Computed values

DFT (r2SCAN) predicts that Sr₄Pd₂Al₃ (space group C2/m) has an absorption of a small sphere in water (400 to 700 nm) of 37 μm²/μm³ and an absorption of a small sphere in water (700 to 1350 nm) of 5.7 μm²/μm³.
DFT (r2SCAN) predicts that Sr₂PdCu₆Si (space group R3̄m) has an absorption of a small sphere in water (400 to 700 nm) of 26 μm²/μm³ and an absorption of a small sphere in water (700 to 1350 nm) of 5.5 μm²/μm³.
DFT (r2SCAN) predicts that NiCu₃ (space group Imm2) has an absorption of a small sphere in water (400 to 700 nm) of 18 μm²/μm³ and an absorption of a small sphere in water (700 to 1350 nm) of 4.2 μm²/μm³.
DFT (r2SCAN) gives Y₄NiAl (space group P2₁/m) an absorption of a small sphere in water (400 to 700 nm) of 19 μm²/μm³ and an absorption of a small sphere in water (700 to 1350 nm) of 6.0 μm²/μm³.
DFT (r2SCAN) gives YNi₃As₂ (space group P3̄m1) an absorption of a small sphere in water (400 to 700 nm) of 19 μm²/μm³ and an absorption of a small sphere in water (700 to 1350 nm) of 9.9 μm²/μm³.
DFT (r2SCAN) gives Co2Rh3 (space group C2/m) an absorption of a small sphere in water (400 to 700 nm) of 9.7 μm²/μm³ and an absorption of a small sphere in water (700 to 1350 nm) of 2.2 μm²/μm³.
DFT (r2SCAN) gives SrGaGe (space group P-6m2) an absorption of a small sphere in water (400 to 700 nm) of 13 μm²/μm³ and an absorption of a small sphere in water (700 to 1350 nm) of 13 μm²/μm³.
DFT (r2SCAN) predicts that Hf₂Rh₅Au (space group Pbam) has an absorption of a small sphere in water (400 to 700 nm) of 9.1 μm²/μm³ and an absorption of a small sphere in water (700 to 1350 nm) of 5.3 μm²/μm³.
DFT (r2SCAN) predicts that Rh₅SnSi (space group P4/mmm) has an absorption of a small sphere in water (400 to 700 nm) of 13 μm²/μm³ and an absorption of a small sphere in water (700 to 1350 nm) of 4.2 μm²/μm³.
DFT (r2SCAN) gives Y4Pd2InGe4 (space group C2/m) an absorption of a small sphere in water (400 to 700 nm) of 13 μm²/μm³ and an absorption of a small sphere in water (700 to 1350 nm) of 4.4 μm²/μm³.
DFT (r2SCAN) predicts that La3Cu2Ga (space group Cmmm) has an absorption of a small sphere in water (400 to 700 nm) of 20 μm²/μm³ and an absorption of a small sphere in water (700 to 1350 nm) of 5.6 μm²/μm³.
DFT (r2SCAN) gives TlLaO (space group P4/nmm) an absorption of a small sphere in water (400 to 700 nm) of 22 μm²/μm³ and an absorption of a small sphere in water (700 to 1350 nm) of 4.8 μm²/μm³.
DFT (r2SCAN) predicts that VGa₃ (space group I4/mmm) has an absorption of a small sphere in water (400 to 700 nm) of 6.4 μm²/μm³ and an absorption of a small sphere in water (700 to 1350 nm) of 2.0 μm²/μm³.
DFT (r2SCAN) gives Hf₂CuAuGa₂ (space group P3m1) an absorption of a small sphere in water (400 to 700 nm) of 12 μm²/μm³ and an absorption of a small sphere in water (700 to 1350 nm) of 4.0 μm²/μm³.
DFT (r2SCAN) gives MgPt₄Ga₂Al (space group R3̄m) an absorption of a small sphere in water (400 to 700 nm) of 24 μm²/μm³ and an absorption of a small sphere in water (700 to 1350 nm) of 3.4 μm²/μm³.
DFT (r2SCAN) predicts that Ba2In3Ga5 (space group P-4m2) has an absorption of a small sphere in water (400 to 700 nm) of 12 μm²/μm³ and an absorption of a small sphere in water (700 to 1350 nm) of 4.6 μm²/μm³.
DFT (r2SCAN) predicts that Sc3C2F (space group Immm) has an absorption of a small sphere in water (400 to 700 nm) of 13 μm²/μm³ and an absorption of a small sphere in water (700 to 1350 nm) of 5.0 μm²/μm³.
DFT (r2SCAN) gives Sr₂Rh₂Cu₁₅ (space group R3̄m) an absorption of a small sphere in water (400 to 700 nm) of 18 μm²/μm³ and an absorption of a small sphere in water (700 to 1350 nm) of 4.7 μm²/μm³.
DFT (r2SCAN) predicts that Ti₈ON₄ (space group P4̄m2) has an absorption of a small sphere in water (400 to 700 nm) of 18 μm²/μm³ and an absorption of a small sphere in water (700 to 1350 nm) of 4.7 μm²/μm³.
DFT (r2SCAN) gives LaYAuGa (space group F-43m) an absorption of a small sphere in water (400 to 700 nm) of 20 μm²/μm³ and an absorption of a small sphere in water (700 to 1350 nm) of 6.1 μm²/μm³.
DFT (r2SCAN) gives Sc2AlSi2 (space group C2/m) an absorption of a small sphere in water (400 to 700 nm) of 13 μm²/μm³ and an absorption of a small sphere in water (700 to 1350 nm) of 4.9 μm²/μm³.
DFT (r2SCAN) gives ordered Au₃In₀.₇₅Al₀.₂₅ (space group P4/mmm) an absorption of a small sphere in water (400 to 700 nm) of 24 μm²/μm³ and an absorption of a small sphere in water (700 to 1350 nm) of 2.7 μm²/μm³.
DFT (r2SCAN) predicts that BaMg₆Ag₂ (space group P4/mmm) has an absorption of a small sphere in water (400 to 700 nm) of 13 μm²/μm³ and an absorption of a small sphere in water (700 to 1350 nm) of 2.6 μm²/μm³.
DFT (r2SCAN) predicts that CaCu2Zn (space group P63/mmc) has an absorption of a small sphere in water (400 to 700 nm) of 35 μm²/μm³ and an absorption of a small sphere in water (700 to 1350 nm) of 3.6 μm²/μm³.